4H-SiC (space group P63mc), F on C's site next to P on Si's site, 4H polytype, charge +1, spin 1/2, on the hexagonal site of Si and the quasi-cubic site of C, about C1 symmetry, nucleus: C with 4 Si at 1.88 to 1.89 Å, 1.88 Å from the atom with the most spin by PBEsol on HSE06 geometries -> A_iso(¹³C) 4.05 MHz, ¹³C anisotropic hyperfine parameter b (A∥ = a + 2b) 3.10 MHz, spin density integrated over the atom's Voronoi cell 0.036 electrons
diamond (carbon), Cl_{C} defect, charge +2, spin 1/2, about C3v symmetry, nucleus: C with 4 C at 1.54 to 1.55 Å, 2.54 Å from the atom with the most spin, mean of 6 alike by hybrid DFT (HSE06) -> A_iso(¹³C) 6.52 MHz, ¹³C anisotropic hyperfine parameter b (A∥ = a + 2b) 1.08 MHz, spin density integrated over the atom's Voronoi cell 0.006 electrons, spin-up minus spin-down s occupation in the atom's PAW sphere 0.001 electrons, atomic p spin population ρp (PAW sphere) 0.004 electrons